rev-vdW-DF2//r²SCAN+rVV10 predicts that the reaction RuCpEt(CO)2 → Ru(C5H5)(CO)2* + Et* (RuCpEt(CO)2 = dicarbonyl(cyclopentadienyl)(ethyl)ruthenium) on amorphous WO3, OH coverage 4.1 nm⁻² (native WOx model) (in-plane cell area 1.46 nm²) (remark: r2SCAN+rVV10 missed its lab check on barriers; from a constrained structure, not a true saddle; one patch of a glass that a learned potential made) has a ΔE‡ (from the adsorbed state) of 0.86 eV and a ΔE‡ relative to the separated reactants of 0.20 eV.
B2GP-PLYP-D3(BJ)//ωB97X-D3(BJ) predicts that gaseous Ir(MeCp) (name: (methylcyclopentadienyl)iridium) (remark: not checked against measurements) has a vertical ionization potential of 6.29 eV, an IP_ad of 6.13 eV, a vertical EA of 0.98 eV, an AEA of 1.11 eV and a vertical detachment energy of the anion of 1.21 eV.
r²SCAN + T-matrix and Boltzmann transport predicts that Ca on Si's site in 4H-SiC [P63mc] (4H polytype, quasi-cubic (k) Si site, charge -2, no free-carrier scattering, averaged over directions) (remark: this method missed its lab check on dopants that give free carriers; the defect's scattering is probably a little low) has a phononic thermal conductivity at 300 K with 1 × 10¹⁷ defects per cubic centimeter of 426 W/m-K, a lattice thermal conductivity at 300 K for a defect concentration of 1 × 10¹⁸ cm⁻³ of 407 W/m-K, a lattice thermal conductivity κl (300 K, 1e19 defects/cm³) of 327 W/m-K and a κL at 300 K with 1 × 10²⁰ defects/cm³ of 185 W/m-K.
DFT (PBEsol) gives Sc-doped polar orthorhombic Hf0.5Zr0.5O2 (Pca2₁) with Sc on 6.25% of cation sites and charge-compensating vacancies on 1.56% of O sites ((001) film, +1% biaxial strain, one Hf15Zr15Sc2O63 SQS, lowest-barrier unconstrained switching path found, 32 f.u.) (remark: not checked against measurements; the path passes a structure below both polar states) a ferroelectric switching barrier of 19.2 meV per formula unit.